pristine Mo(110) surface, reaction W(CO)6 → W(CO)5* + CO* (dissociative adsorption), 1.12 nm² surface cell; r2SCAN+rVV10; Bader charge of the reacting Mo atom at the transition state 0.40 e; Bader charge of the reacting W atom at the transition state 1.38 e; Bader charge of the reacting C atom at the transition state -0.11 e
pristine W(110), reaction MoOF4 → MoF4* + O* at a full inhibitor layer of aniline (bound by aniline → C6H6N* + ½ H2; 2.0 per nm²), less one molecule per cell,, 1.48 nm² supercell; r2SCAN+rVV10; Bader charge of the reacting Mo atom at the transition state 1.61 e; Bader charge of the reacting O atom at the transition state -1.14 e
amorphous MoO3, OH coverage 4.1 nm⁻² (native MoOx model), reaction butanal → butanal* (bound by its C and its O), 1.46 nm² supercell; r2SCAN+rVV10 (remark: one patch of a glass that a learned potential made); Bader charge of the reacting Mo atom at the transition state 2.77 e; Bader charge of the reacting C atom at the transition state 0.91 e
pristine Pt(111), reaction MoCl5 → MoCl4* + Cl* at a full inhibitor layer of trimethoxy(propyl)silane (bound by Si(nPr)(OMe)3 → SiC6H15O3* + ½ H2; 1.8 per nm²), less one molecule per cell,, 1.67 nm² supercell; r2SCAN+rVV10; Bader charge of the reacting Mo atom at the transition state 1.68 e; Bader charge of the reacting Cl atom at the transition state -0.46 e